DFT results

With DFT (r2SCAN), we obtain for Ge3SiC2 (space group Cm) (at 2.5 GPa) an electronic density of states near the Fermi level (within about 0.2 eV) of 0.059 states/eV per atom.